Simulation summary

When interstitial H in Ag2MgSiTe4 [I-42m] is calculated with r2SCAN+rVV10, against HSE06's band edges, the defect's deepest level, from the nearer band edge is 0.54 eV, the defect's donor level, below the conduction-band bottom is 0.88 eV, the defect's acceptor level, above the valence-band top is 0.54 eV and the formation energy of interstitial H⁺ at the valence-band top is 1.15 eV.